Cu2ZnSiTe2S2 [C2]
functional: r2SCAN meta-GGA
crystal density: 5.12 g/cm^3
signed distance to the hull of all other phases (positive above): 54 meV atom⁻¹
atomization energy per atom: 3.46 eV/atom

CaCdSn₂As₄ [I4̄]
functional: r2SCAN+rVV10
crystal density: 4.82 g/cm^3
signed distance to the hull of all other phases (positive above): 109 meV atom⁻¹
atomization energy per atom: 3.19 eV/atom

GeSe2 [Ibam]
functional: r2SCAN+rVV10
crystal density: 4.40 g/cm^3
signed distance to the hull of all other phases (positive above): 40 meV atom⁻¹
atomization energy per atom: 3.42 eV/atom
lab value: GeSe2 (orthorhombic): density = 4.345 g/cm³; GeSe2 (phase not stated): cohesive energy = 3.14 eV per atom (heats of formation)

1T-HfTe2 [P-3m1]
functional: r2SCAN+D4
crystal density: 7.62 g/cm^3
signed distance to the hull of all other phases (positive above): -133 meV atom⁻¹
DOS at E_F: 0.10 per eV per atom

MgHgCd₂Se₄ [I4̄2m]
functional: r2SCAN meta-GGA
crystal density: 5.61 g/cm^3
signed distance to the hull of all other phases (positive above): 9 meV atom⁻¹
atomization energy per atom: 2.61 eV/atom

LiCrTiO₄ [Imma]
functional: r2SCAN+U
crystal density: 3.94 g/cm^3
signed distance to the hull of all other phases (positive above): -5 meV atom⁻¹

Pd₃Te [I4̄]
functional: r2SCAN+rVV10
crystal density: 10.80 g/cm^3
signed distance to the hull of all other phases (positive above): 40 meV atom⁻¹
atomization energy per atom: 4.18 eV/atom
DOS at E_F: 0.35 per eV per atom

Bi₃SeS₃ [P2₁/m]
functional: r2SCAN+rVV10
crystal density: 6.76 g/cm^3
signed distance to the hull of all other phases (positive above): 123 meV atom⁻¹
atomization energy per atom: 3.10 eV/atom
DOS at E_F: 0.27 per eV per atom

NaCaNdF₆ [P3]
functional: r2SCAN meta-GGA
crystal density: 4.62 g/cm^3
signed distance to the hull of all other phases (positive above): -4 meV atom⁻¹

Y₂CS [R3̄m]
functional: r2SCAN meta-GGA
crystal density: 4.84 g/cm^3
atomization energy per atom: 6.24 eV/atom

PdSO4 [C2/c]
functional: r2SCAN meta-GGA
crystal density: 3.94 g/cm^3
signed distance to the hull of all other phases (positive above): 9 meV atom⁻¹
atomization energy per atom: 4.13 eV/atom

Ba₃SbBO₃ [P6₃/mmc]
functional: r2SCAN+rVV10
crystal density: 5.04 g/cm^3
signed distance to the hull of all other phases (positive above): -47 meV atom⁻¹
atomization energy per atom: 5.61 eV/atom

L21 Co₂NbGa
functional: r2SCAN meta-GGA
crystal density: 8.96 g/cm^3
signed distance to the hull of all other phases (positive above): -117 meV atom⁻¹
atomization energy per atom: 5.03 eV/atom
DOS at E_F: 0.20 per eV per atom

HfNb₃C₄ [Cmmm]
functional: r2SCAN meta-GGA
crystal density: 9.10 g/cm^3
signed distance to the hull of all other phases (positive above): 3 meV atom⁻¹
atomization energy per atom: 7.77 eV/atom
DOS at E_F: 0.36 per eV per atom

NaCd₂InTe₄ [I4̄]
functional: r2SCAN+rVV10
crystal density: 5.04 g/cm^3
signed distance to the hull of all other phases (positive above): 35 meV atom⁻¹
atomization energy per atom: 2.63 eV/atom

Ca₅Si₇ [Cmcm]
functional: vdW-DF-cx
crystal density: 2.54 g/cm^3
signed distance to the hull of all other phases (positive above): 26 meV atom⁻¹
DOS at E_F: 0.47 per eV per atom